DFT results

We ran DFT-HSE06 on vanadium (V, which isn't a vacancy) on In's site in InAlP2 (P-4m2) and found that its r<sub>min</sub>(V–P), charge state q = 0 is 2.41 Å, its V off-site displacement, q = 0 is 0.01 Å, its r<sub>min</sub>(V–P), charge state q = -1 is 2.45 Å and its V off-site displacement, q = -1 is 0.06 Å.